First-principles data

Task: estimate the DFT-r2SCAN result for monoclinic CoPt8Cu2 (C2/m).
Answer: absolute value of the spin moment μ_S at the Co site (SOC included) 2.28 μ_B, absolute value of the spin moment μ_S at the Pt site (SOC included) 0.13 μ_B and net spin magnetic moment including spin–orbit interaction 3.20 μB per formula unit

Task: estimate the DFT-r2SCAN result for cubic perovskite BaOsO3.
Answer: absolute value of the spin moment μ_S at the Os site (SOC included) 0.71 μ_B